Computed values

Q: What does r2SCAN+SOC give for Pb2CaSbBr2Cl in #123?
A: The volume is 34.1 Å3/atom.